RaNbO$_2$N in P4/mmm / DFT-HSE06 / calculated energy gap 1.02 eV
YTaN2 in Pnma / DFT-r2SCAN / calculated energy gap 0.00 eV
Ag$_6$MgF$_{12}$ in R$\bar{3}$ / r²SCAN+rVV10 / calculated energy gap 0.00 eV
MgH2 in Pbca / DFT-HSE06 / calculated energy gap 2.98 eV